Compound & Symmetry & System & Functional & Remark & Result & experiment \\
\hline
pentaniobium trisilicide & Fmmm, orthorhombic & gold dopant on a silicon site (site 2 of 3), 1 out of 12 & HSE06 & - & average DOS within approximately ±0.4 eV of the Fermi level 0.273 states/eV per atom & - \\
WC-type ruthenium monoboride & - & - & SG4 & - & average DOS within approximately ±0.4 eV of the Fermi level 0.311 states/eV per atom & - \\
Ba$_{2}$CuHgO$_{4}$ & P4/mmm, tetragonal & - & r2SCAN & - & unit-cell parameter a 3.887 Å; length of lattice vector c 9.656 Å & a = 3.885, c = 9.526 Å \\
copper(II) metasilicate & Pmma, orthorhombic & boron dopant on a copper site, 1 out of 8 & HSE06+D3(BJ) & not the ground state & calculated energy separation between the highest filled and lowest empty states 1.449 eV; total spin moment per cell 6 Bohr magnetons; largest local spin magnetic moment μ$_{spin}$ 0.776 Bohr magnetons & - \\
C$_{6}$Mn$_{23}$ & Fm$\bar{3}$m, cubic & cadmium dopant on a manganese site (3-fold site), 1 out of 23 & r2SCAN & doubtful & average DOS within approximately ±0.4 eV of the Fermi level 0.587 states/eV per atom; spin polarisation near the Fermi level 4.49 %; total spin moment per cell 3.685 Bohr magnetons; largest local spin magnetic moment μ$_{spin}$ 3.610 Bohr magnetons & - \\
AsKRb$_{2}$ & P6$_{3}$/mmc, hexagonal & (11$\bar{2}$0) surface, 14.6 Å slab & r2SCAN+SOC & doubtful: it includes the strain energy of another functional's geometry & surface energy γ 0.28 J m-2 & - \\
BaPb$_{3}$ & R$\bar{3}$m, rhombohedral & (0001) surface, 5.7 Å slab & HSE12s & doubtful & average DOS within approximately ±0.2 eV of the Fermi level 0.472 states/eV per atom & - \\
platinum(IV) selenide & R$\bar{3}$m, rhombohedral & - & r2SCAN+rVV10 & - & unit-cell parameter a 3.708 Å; length of lattice vector c 33.20 Å; density 8.896 g/cm^3; average nearest-neighbor distance 2.510 Å; mean interlayer distance 5.533 Å & PtSe2 (P-3m1): density 9.53 g/cm³ \\
rocksalt hafnium mononitride & - & gallium dopant on a hafnium site, 1 out of 16 & PET-OMat-S (machine-learned potential) & - & substitution energy E$_{sub}$ 4.20 eV & - \\
CsVSe3 & C2221 & - & PBEsol & without LO-TO splitting & highest Γ-point phonon frequency 377 cm-1 & - \\
stibnite antimony(III) sulfide & Pnma, orthorhombic & - & r2SCAN+D3(BJ) & - & calculated smallest direct gap 1.590 eV & smallest direct gap 1.72 eV (single crystal, direct, optical absorption) \\
Co$_{2}$CuNi & I$\bar{4}$m2, tetragonal & (100) surface, 7.0 Å slab & HSE12s & - & average DOS within approximately ±0.2 eV of the Fermi level 0.261 states/eV per atom; spin polarisation near the Fermi level 14.22 %; largest local spin magnetic moment μ$_{spin}$ 2.390 Bohr magnetons & - \\